Simulation summary

Calculations on ScNi12B6 (R-3m) with r²SCAN yield a R at λ = 450 nm of 48 %, a R at λ = 550 nm of 50 %, a R at λ = 633 nm of 56 % and a R at λ = 650 nm of 57 %. Calculations on AgAuTe2S2 (P2/c) with r²SCAN+rVV10 yield a R at λ = 450 nm of 42 %, a R at λ = 550 nm of 45 %, a R at λ = 633 nm of 45 % and a R at λ = 650 nm of 45 %. With r²SCAN, we obtain for Cu4Au5Al (P4/mmm) a R at λ = 450 nm of 54 %, a R at λ = 550 nm of 72 %, a R at λ = 633 nm of 81 % and a R at λ = 650 nm of 83 %. Calculations on Ni3Zn (Pm-3m) with r²SCAN yield a R at λ = 450 nm of 61 %, a R at λ = 550 nm of 68 %, a R at λ = 633 nm of 67 % and a R at λ = 650 nm of 67 %. With r²SCAN, we obtain for Mg14NiBi (P-6m2) a R at λ = 450 nm of 82 %, a R at λ = 550 nm of 81 %, a R at λ = 633 nm of 79 % and a R at λ = 650 nm of 79 %. Calculations on LaIrGa (P63/mmc) with r²SCAN yield a R at λ = 450 nm of 53 %, a R at λ = 550 nm of 53 %, a R at λ = 633 nm of 48 % and a R at λ = 650 nm of 47 %. With r²SCAN, we obtain for IrPd2In3 (Cmmm) a R at λ = 450 nm of 40 %, a R at λ = 550 nm of 38 %, a R at λ = 633 nm of 42 % and a R at λ = 650 nm of 45 %. Calculations on Ta3CuAl2C (Fd-3m) with r²SCAN yield a R at λ = 450 nm of 42 %, a R at λ = 550 nm of 51 %, a R at λ = 633 nm of 52 % and a R at λ = 650 nm of 55 %.